First-principles data

Q: What does r²SCAN give for La on Ca's site in CaF2 in Fm-3m (net spin 1 μB at charge 0 and 0 μB at charge -1, in a metastable form at charge -1) (remark: one charge would lose its carrier to a band)?
A: The mass-weighted displacement ΔQ between the charge states (0/-1) is 2.01 amu^½ Å and the largest displacement of an atom between the charge states (0/-1) is 0.11 Å.

Q: What does r²SCAN give for F on O's site next to Nb on Hf's site in monoclinic HfO2 in P21/c (in its lowest form at each charge) (remark: the supercell may bias an open shell's anisotropy; not checked against measurements)?
A: The slope of the formation energy with tensile biaxial strain in the (001) plane (charge +1, Fermi level at the valence band top) is 27 meV/% and the slope of the formation energy with tensile strain under uniaxial stress along [100] (charge +1, Fermi level at the valence band top) is 29 meV/%.